wurtzite GaN [P6₃mc, hexagonal], Zn-Sc pair (Zn_Ga–Sc_Ga), charge 0, spin 1/2, about Cs symmetry, nucleus: Ga with 4 N at 1.93 to 1.96 Å, 1.95 Å from the atom with the most spin; DD-PBE0 on HSE06 geometries; quadrupole coupling eQVzz/h of ⁶⁹Ga 12.2 MHz; net spin on the atom (in its Voronoi cell) -0.005 electrons
monoclinic Ga₂O₃, C-Be pair (C_O–Be_Ga), charge 0, spin 1/2, on the Ga site with 4 O at a mean 1.84 Å and the O site with 3 Ga at a mean 1.87 Å, about C1 symmetry, nucleus: Ga with 4 O at 1.81 to 2.01 Å, 2.83 Å from the atom with the most spin; DD-PBE0 on HSE06 geometries (remark: this charge is never the stable one); quadrupole coupling eQVzz/h of ⁶⁹Ga 49.9 MHz; net spin on the atom (in its Voronoi cell) 0.013 electrons